Computed values

Calculations on KMgPCl6 in P312, no. 149 ((10-10) plane strained biaxially by +3.6%, remaining dimensions unchanged) with r²SCAN yield a calculated direct gap Eg,dir of 3.542 eV.